DFT results

At the r2SCAN level, a Be-for-B substitution paired with interstitial H in cubic boron monoarsenide (F-43m) (charge 0, Cs symmetry, atom: the defect's Be, with 1 H and 4 As as neighbours) shows a largest eigenvalue of the on-site force-constant matrix (all other atoms held fixed) of 18.9 eV/Å², a second-largest eigenvalue of the single-atom Hessian (all other atoms frozen) of 16.5 eV/Å² and an on-site IFC (softest axis, other atoms fixed) of 6.78 eV/Å².
According to HSE06 ΔSCF on r2SCAN+rVV10 geometries, an F atom (bonded to Hf of the surface) of reacted F2 (split into 2 × F (on Hf)) on non-crystalline HfO2 carrying 6.7 fluorine atoms per nm² of surface (at a coverage of 0.84/nm²) (remark: its lab check passed, but had no case like this; one small patch, and a learned potential made the glass; the surface is metastable, as it has a lower form; other products may be lower) has a F 1s binding energy (referenced to the vacuum level of the adsorbate-free surface, calibrated to one measured line) of 689.06 eV.
According to PBEsol, F diffusion along the Σ9 (114)[1-10] symmetric tilt grain boundary in bcc W (remark: the same calculation in r2SCAN missed its lab check) has a ΔE for moving the solute from its most stable bulk W site to the segregation site (negative = downhill) of -3.26 eV.
According to harmonic transition-state theory on r2SCAN+rVV10//rev-vdW-DF2, the reaction Mo(CH2CHCH2)Cp(CO)2* + O* → Mo(cyclo[CCHCHCHCH])(CH2CHCH2)(CO)2* + OH* on Mo(321) precovered with 10.8 O per nm² (surface cell area 1.67 nm²) (remark: the same calculation in rev-vdW-DF2 missed its lab check on clean surfaces' barriers; an adsorbed state may be short-lived; it may split as it lands; may be too fast, as any rise to the separated fragments isn't counted) has a log₁₀(k_1/s⁻¹), forward step, per site with θ = 1 for each adsorbed reactant, T = 200 °C of -5.9, a log₁₀(k_1/s⁻¹), forward step, per site with θ = 1 for each adsorbed reactant, T = 300 °C of -2.7 and a log₁₀(k_1/s⁻¹), forward step, per site with θ = 1 for each adsorbed reactant, T = 400 °C of -0.4.